Calculated properties

compound; case; method; remark; integrated IR absorption intensity per cell, polarised along the surface normal [km/mol]
otherwise H-covered Si(001)-2×1, with its top layer of Ge; band of the symmetric B-H stretch of BH2 bonded to two Ge (one mode per cell) at the reacting site after the step B2H6(g) → BH3* + BH3(g) (at the two atoms of one dimer (bare Ge and bare Ge)), 2.4 nm² supercell; rev-vdW-DF2; "not checked against measurements; the product may have lower forms"; 21